First-principles data

At the r2SCAN+rVV10 level, the removal of one surface atom as Au(g) on Cl-covered Au(111) at a coverage of 1.1 Cl atoms/nm², starting from the clean surface (0.87 nm² cell) (remark: not checked against measurements; an upper bound) shows a minimum removal energy over the sites sampled, any ligands coming from the surface of 4.27 eV. According to r2SCAN meta-GGA, a single interstitial V atom in a-W39Si23N38 (relaxed from the largest voids, mean over sites) (remark: this method missed its lab check; a learned potential made the glass; the glass settled further at some sites; single hops understate the barrier to diffusion) has a minimum single-hop barrier of 1.60 eV and a solution energy at the saddle point of the lowest-barrier hop, relative to bulk V of 0.81 eV. At the HSE06-D3(BJ) on r2SCAN+rVV10 geometries level, ZnBr2 (CdI2 type) on ZrS2 as a parallel bilayer in the laterally shifted AbC BcA stacking (sites lettered from the bottom, anions in capitals, strained to a common lattice) (remark: not checked against measurements; sensitive to the layer spacing, which this method didn't relax) shows an E − E(AbC AbC) of 13.56 meV per unit cell. According to PBEsol on HSE06 geometries, the (O_i–Ge_Ga) defect complex in beta-gallium(III) oxide (charge 0, spin 1/2, on the Ga site with 4 O at a mean 1.84 Å, about C1 symmetry, nucleus: Ga with 4 O at 1.83 to 1.86 Å, 2.64 Å from the atom with the most spin) (remark: this charge is never the stable one) has a ⁶⁹Ga quadrupole coupling constant of 24.9 MHz and a net unpaired spin inside the atomic Voronoi polyhedron of -0.003 electrons. According to rev-vdW-DF2, the band of the Si-H stretch of SiH3 bonded to O (the 2nd highest in wavenumber of 3 such; one mode per cell) at the reacting site before the step O-SiH3* + H2O → O-SiH2(OH)* + H2 (earlier: SiH3(NiPr2) binds at O-H and loses NiPr2 as HNiPr2) on a-InGaZnO4 surface at a coverage of 6.9 OH/nm² (1.2 nm² cell) (remark: such values missed their lab check in r2SCAN+rVV10; one small patch, and a learned potential made the glass) has a harmonic vibrational wavenumber ν̃ of 2105 1/cm. At the G0W0@ωB97X-D3(BJ)//ωB97X-D3(BJ) level, gaseous CaMe2 (name: dimethylcalcium) (remark: not checked against measurements) shows a binding energy of occupied level 2, counted from the highest, with levels of like energy grouped of 8.6 eV, a binding energy of occupied level 3, counted from the highest, with levels of like energy grouped of 12.3 eV and a binding energy of occupied level 4, counted from the highest, with levels of like energy grouped of 20.2 eV. According to ωB97X-D3(BJ), the product complex for the gas-phase ligand-exchange reaction CoCl2 + Zn(C2H5)2 → Co(C2H5)Cl + Zn(C2H5)Cl (quartet) has a r_Co–Cl (bond cleaved in the reaction) of 2.33 Å, a Mayer bond order for the cobalt–chlorine bond that undergoes cleavage in the reaction of 0.53, a r_Zn–C (bond cleaved in the reaction) of 4.98 Å, a Mayer bond order for the zinc–carbon bond that undergoes cleavage in the reaction of 0.00, a Co–C distance (bond formed in the reaction) of 1.96 Å and a MBO(Co–C) for the bond formed during the reaction of 1.05. According to HSE06 on r2SCAN geometries, GaSb (F-43m) with Se on 6.25% of the Sb sites (1.1×10²¹ cm⁻³) (periodic array of neutral dopants, at the undoped r2SCAN+rVV10 lattice, no spin-orbit coupling) (remark: not checked against measurements) has a L-valley offset from the conduction band edge in the undoped material of 0.178 eV, a change in L-valley energy upon doping, measured from the conduction band edge of 0.271 eV, an energy separation of the Δ valley at 0.81 ΓX from the conduction band edge in the undoped material of 0.527 eV and a dopant-induced change in the offset from the band edge of the conduction valley at 0.81 of the Γ–X line of 0.301 eV. At the HSE06 ΔSCF on r2SCAN geometries level, the (Si_In–Cd_In) defect complex in indium phosphide (InP) (charge 0, atom: Si with 4 P at 2.26 to 2.30 Å, part of the defect) (remark: such values missed their lab check; one k-point can split like atoms by about 0.3 eV; the frozen core may make Si's shifts 10 to 20% too large) shows a Si 2p core-level binding energy shift relative to substitutional Si on the In site in charge state +1 of -0.30 eV. At the LAK on r2SCAN geometries level, AlAs (F-43m) with Ge on 3.12% of the As sites (6.8×10²⁰ cm⁻³) (periodic array of neutral dopants, at the undoped r2SCAN lattice, no spin-orbit coupling) (remark: not checked against measurements) shows a change in energy with doping of the lowest level split from the top of the valence band, for minority spin of -0.368 eV, a spectral weight of the lowest VBM-derived level (minority spin) of 21 %, a doping-induced valence-band-edge shift ΔEv for the second-lowest split component (minority spin) of 0.206 eV and a spectral weight of the second-lowest VBM-derived level (minority spin) of 78 %. At the r2SCAN molecular dynamics level, the recoil ejection of RuCl from the surface of clean Ru(0001) surface after addition of 5.3 Cl/nm² (kick along the outward normal to the group fragment of 1 Ru and 1 Cl as a whole with ligands that it shared with its neighbours, which has 9 Ru-Ru and 2 Cl-Ru bonds to the surface and whose Ru lies 1.96 Å below the highest atom, 0.76 nm² cell at 0 K, one trajectory after a recoil of 9.321 eV) shows a rise of the fragment of 1 Ru and 1 Cl (at 15.41 fs) of 0.54 Å, a rise of the fragment of 1 Ru and 1 Cl (at 31.72 fs) of 1.06 Å, a rise of the fragment of 1 Ru and 1 Cl (at 49.36 fs) of 1.57 Å, a rise of the fragment of 1 Ru and 1 Cl (at 69.58 fs) of 2.08 Å, a rise of the fragment of 1 Ru and 1 Cl (at 91.24 fs) of 2.55 Å and a rise of the fragment of 1 Ru and 1 Cl (at 118.25 fs) of 3.03 Å. At the HISS level, Ta on Hf's site near the interface of amorphous HfO2 on amorphous SiO2 (0.1 Å into the amorphous HfO2 from interface 2, at a site bonded to 7 O) (remark: one site in one model; includes a wider rearrangement of the stack; the same calculation in HSE06 missed its lab check) shows a +1/-1 CTL referenced to the VBM of amorphous HfO2 of 4.82 eV. According to HSE06 ΔSCF on r2SCAN+rVV10 geometries, a Xe atom (no bond to the surface) of reacted XeF2 (split into Xe (with no bond to the surface) and 2 × F (on Si)) on silicon (100) surface (2×1) whose dimers each carry one hydrogen atom and one NH2 group, with all the groups on the same side of the row (coverage 0.85 per nm²) (remark: its lab check passed, but had no case like this; other products may be lower) has a binding energy Eb of the xenon 3d5/2 level with respect to the vacuum level of the surface without adsorbates (calibrated to one measured line) of 675.10 eV. According to rev-vdW-DF2, AlH(CH3)2(ads) on (Al,Rh)-terminated RhAl(110) with F preadsorbed at 11.9 nm⁻² (1.01 nm² cell) (remark: the surface itself rearranges; an adsorbed state may be short-lived; it may split as it lands; the layer has a lower arrangement that the search missed; may include a further rebuilding of the surface) has a net QTAIM charge on the adsorbate of 1.03 e and a harmonic ν_max of the adsorbate of 3031 1/cm. At the r2SCAN ΔSCF level, the (Nb_W–N_S) defect complex in tungstenite (tungsten disulfide) in P6_3/mmc (2H polytype, at the measured lattice, charge 0, atom: Nb with 1 N at 2.03 Å and 5 S at 2.45 to 2.48 Å, part of the defect) (remark: such values missed their lab check, which had only other elements) shows a Nb 3d core-level binding energy shift relative to substitutional Nb on the W site in charge state -1 of 0.45 eV, an initial-state term of ΔEB(Nb 3d) (reference: Nb on the W site, defect charge -1) of 0.50 eV and a final-state contribution to the Nb 3d core-level shift relative to Nb on the W site in charge state -1 of -0.05 eV. At the ωB97M-V/SMD//B3LYP-D4 with no outer waters level, the aqueous conversion of [Ge(C3H2O4)(H2O)] (trigonal pyramidal, singlet, ligand bound by 2 carboxyl O) to [Ge(C3H3O4)(OH)(H2O)] (trigonal pyramidal, singlet, ligand bound by 1 carboxyl O, protonated at carboxyl O) (balanced by liquid water; ligand, in any protonation state: malonate) (remark: not checked against measurements) shows a ΔG⦵ at 25 °C of 15.1 kJ/mol. At the r2SCAN+rVV10 level, a C atom (bonded to 3 H and N; one of 4 alike) of intact adsorbed SiH2(NMe2)2 on clean Cu(111) (coverage 1.14 per nm²) shows a minimum C–H bond length of 1.09 Å, a C-H bond length (max) of 1.10 Å, a length of the C–N bond of 1.45 Å and a height h above the top non-H atom of the adsorbate-free slab of 3.6 Å. According to HSE06 ΔSCF on r2SCAN+rVV10 geometries, an Al atom (bonded to O and 2 C, and to O of the surface) of intact adsorbed AlMe2(OiPr) on ZrO2(-111) (monoclinic, clean surface) (coverage 0.75 per nm²) (remark: its lab check passed, but had no case like this; its calibration, in a metal, may not carry over) has a binding energy Eb of the aluminum 2p3/2 level with respect to the vacuum level of the surface without adsorbates (calibrated to one measured line) of 78.26 eV. At the RPBE ΔSCF on r2SCAN+rVV10 geometries level, a Se atom (bonded to 2 H, and to Ir of the surface) of intact adsorbed H2Se on bare Ir(111) (coverage 0.98 per nm²) (remark: its lab check passed, but had no case like this; its calibration, in a metal, may not carry over; at best metastable, as a reacted form is lower) shows a Se 3d5/2 core-level binding energy relative to EF (calibrated against one experimental peak) of 55.99 eV. According to PBEsol at r2SCAN's lattice, the (V_O–Al_La) defect complex in A-type lanthana (charge +1, at a 6-fold site of O, C1 but nearly Cs symmetry, local vibrational mode: the highest of 4) (remark: its lab check passed, but had no case like this) has an ω_harm of 642 1/cm. At the r2SCAN meta-GGA level, a single F atom inserted into amorphous Mo2C (in one cell, at the most stable site, with nearby atoms Mo 2.12, Mo 2.13, Mo 2.17, Mo 2.30 Å away, without zero-point energy) (remark: not checked against measurements; a site's energy may be too low, if the glass itself settled; a most stable site has a host atom moved to another place, and a lower one may have been missed; a learned potential made the glass) shows a solution energy Es per dissolved atom at the energetically preferred site, from F2 gas of -1.67 eV. At the DD-PBE0 on HSE06 geometries level, Mg on Al's site next to Zn on Al's site in wurtzite AlN in P63mc (charge -1, spin 1/2, about Cs symmetry, nucleus: N with 4 Al at 1.88 to 1.90 Å, 2.95 Å from the atom with the most spin, mean of 2 alike) shows an isotropic ¹⁴N hfcc of 1.71 MHz, an axial part b of the ¹⁴N hyperfine interaction (A∥ = a_iso + 2b) of 1.54 MHz and a net unpaired spin inside the atomic Voronoi polyhedron of 0.026 electrons. According to binary-encounter-Bethe (BEB) theory on G0W0 levels//ωB97X-D3(BJ), gaseous ZrHF2 (name: difluorohydridozirconium) (remark: not checked against measurements) has an electron-impact ionisation rate coefficient for Maxwellian electrons at kT = 2 eV of 3.2e-16 m³/s, an electron-impact ionisation rate coefficient for Maxwellian electrons at kT = 3 eV of 2e-15 m³/s, an electron-impact ionisation rate coefficient for Maxwellian electrons at kT = 5 eV of 1.1e-14 m³/s and an electron-impact ionisation rate coefficient for Maxwellian electrons at kT = 10 eV of 5.2e-14 m³/s. According to HSE06-D3//r2SCAN+rVV10, BCl3 adsorbed on GaN(10-10), with one OH on each top Ga and one H on each top N (coverage 1.01 per nm², reacted: split into BOHCl2 (with OH from the surface, unbound) and Cl (on Ga), 1 B-Cl bond opened) (remark: not checked against measurements; other products may be lower) has a reactive adsorption energy from the gas (negative if exothermic) of -2.03 eV.